reaction Ru(dmbd)(CO)3* → Ru(dmbd)(CO)2* + CO* on Ru(0001) precovered with 7.5 NH per nm², 1.59 nm² cell, dmbd: 2,3-dimethylbutadiene / r2SCAN+rVV10//rev-vdW-DF2 (remark: the same calculation in rev-vdW-DF2 missed its lab check on clean surfaces' barriers; a ligand is bound by another atom than usual; the layer has a lower arrangement that the search missed) / activation barrier relative to the adsorbed reactant: 0.17 eV